{"formula": "Ta2NbRu3", "sg": "Pmma", "xc": "r2SCAN meta-GGA", "average imaginary part of the interband relative permittivity (800–2500 nm)": 41}
{"formula": "Ta3WMn4", "sg": "Pmmm, no. 47", "xc": "r2SCAN meta-GGA", "average imaginary part of the interband relative permittivity (800–2500 nm)": 18}
{"formula": "RhPt2Ag", "sg": "R-3m", "xc": "r2SCAN meta-GGA", "average imaginary part of the interband relative permittivity (800–2500 nm)": 69}
{"formula": "Pd7Pt2Bi2", "sg": "Imm2", "xc": "r2SCAN meta-GGA", "average imaginary part of the interband relative permittivity (800–2500 nm)": 61}
{"formula": "Ti2Co3Ge", "sg": "P6_3/mmc, no. 194", "xc": "r2SCAN meta-GGA", "average imaginary part of the interband relative permittivity (800–2500 nm)": 51}
{"formula": "CaHfAsP", "sg": "R3m, no. 160", "xc": "r2SCAN meta-GGA", "average imaginary part of the interband relative permittivity (800–2500 nm)": 7.7}
{"formula": "HfPd8Zn2", "sg": "C2/m, no. 12", "xc": "r2SCAN meta-GGA", "average imaginary part of the interband relative permittivity (800–2500 nm)": 43}
{"formula": "BaLaGa4", "sg": "Immm, no. 71", "xc": "r2SCAN meta-GGA", "average imaginary part of the interband relative permittivity (800–2500 nm)": 27}
{"formula": "BaRu2Ga2B", "sg": "P4/mmm, no. 123", "xc": "r2SCAN meta-GGA", "average imaginary part of the interband relative permittivity (800–2500 nm)": 14}
{"formula": "Zr6CP2", "sg": "C2/m, no. 12", "xc": "r2SCAN meta-GGA", "average imaginary part of the interband relative permittivity (800–2500 nm)": 28}
{"formula": "SmRhSn", "sg": "P-62m, no. 189", "xc": "r2SCAN meta-GGA", "average imaginary part of the interband relative permittivity (800–2500 nm)": 19}
{"formula": "Mg2CuAu8", "sg": "Immm, no. 71", "xc": "r2SCAN meta-GGA", "average imaginary part of the interband relative permittivity (800–2500 nm)": 50}
{"formula": "LaRhGe2", "sg": "Immm, no. 71", "xc": "r2SCAN meta-GGA", "average imaginary part of the interband relative permittivity (800–2500 nm)": 29}
{"formula": "La2Os2Cl", "sg": "P6_3/mmc, no. 194", "xc": "r2SCAN+rVV10", "average imaginary part of the interband relative permittivity (800–2500 nm)": 18}
{"formula": "GdNiBC", "sg": "P4/nmm, no. 129", "xc": "r2SCAN meta-GGA", "average imaginary part of the interband relative permittivity (800–2500 nm)": 20}
{"formula": "Ba2Au6GeSi", "sg": "C2/m", "xc": "r2SCAN meta-GGA", "average imaginary part of the interband relative permittivity (800–2500 nm)": 34}
{"formula": "BaN", "sg": "C2/m, no. 12", "xc": "r2SCAN+rVV10", "average imaginary part of the interband relative permittivity (800–2500 nm)": 8.8}
{"formula": "MnPdCu2", "sg": "P4/mmm, no. 123", "xc": "r2SCAN meta-GGA", "average imaginary part of the interband relative permittivity (800–2500 nm)": 34}
{"formula": "Ti3Cu2", "sg": "I4/mmm, no. 139", "xc": "r2SCAN meta-GGA", "average imaginary part of the interband relative permittivity (800–2500 nm)": 31}
{"formula": "ordered LaNi2As0.5P1.5", "sg": "P-4m2, no. 115", "xc": "r2SCAN meta-GGA", "average imaginary part of the interband relative permittivity (800–2500 nm)": 31}
{"formula": "Ag2AuZn2", "sg": "C2/m", "xc": "r2SCAN meta-GGA", "average imaginary part of the interband relative permittivity (800–2500 nm)": 34}
{"formula": "RhPd2In4", "sg": "I4/mmm", "xc": "r2SCAN meta-GGA", "average imaginary part of the interband relative permittivity (800–2500 nm)": 16}
{"formula": "ZrMoN2", "sg": "Pnma, no. 62", "xc": "r2SCAN meta-GGA", "average imaginary part of the interband relative permittivity (800–2500 nm)": 18}
{"formula": "Hf8C2O", "sg": "C2/m, no. 12", "xc": "r2SCAN meta-GGA", "average imaginary part of the interband relative permittivity (800–2500 nm)": 33}
{"formula": "CoPt4Be", "sg": "P4/mmm", "xc": "r2SCAN meta-GGA", "average imaginary part of the interband relative permittivity (800–2500 nm)": 47}
{"formula": "LaIr2AlB", "sg": "Cmcm, no. 63", "xc": "r2SCAN meta-GGA", "average imaginary part of the interband relative permittivity (800–2500 nm)": 28}
{"formula": "Ca2MgRu2", "sg": "Immm, no. 71", "xc": "r2SCAN meta-GGA", "average imaginary part of the interband relative permittivity (800–2500 nm)": 9.4}
{"formula": "Nb2W4Si5", "sg": "Ibam", "xc": "r2SCAN meta-GGA", "average imaginary part of the interband relative permittivity (800–2500 nm)": 47}
{"formula": "Sr2AuGaP", "sg": "P21/m", "xc": "r2SCAN+rVV10", "average imaginary part of the interband relative permittivity (800–2500 nm)": 11}
{"formula": "Ti6GeC3", "sg": "P2_1/m, no. 11", "xc": "r2SCAN meta-GGA", "average imaginary part of the interband relative permittivity (800–2500 nm)": 35}
{"formula": "Ta6MnGa2", "sg": "P-62m, no. 189", "xc": "r2SCAN meta-GGA", "average imaginary part of the interband relative permittivity (800–2500 nm)": 34}
{"formula": "CoAl2", "sg": "Fddd, no. 70", "xc": "r2SCAN meta-GGA", "average imaginary part of the interband relative permittivity (800–2500 nm)": 33}